Compound & Symmetry & Functional & Result \\
\hline
ZrNb$_{2}$Al$_{2}$ & No. 127 & DFT-r2SCAN & mean Bader basin volume V$_{Bader}$ of Zr 16.6 Å3; mean Bader basin volume V$_{Bader}$ of Nb 20.4 Å3; mean Bader basin volume V$_{Bader}$ of Al 16.6 Å3 \\
Tl$_{3}$AsSe$_{4}$ & No. 62 & r2SCAN+rVV10 & mean Bader basin volume V$_{Bader}$ of Tl 30.7 Å3; mean Bader basin volume V$_{Bader}$ of As 17.0 Å3; mean Bader basin volume V$_{Bader}$ of Se 32.0 Å3 \\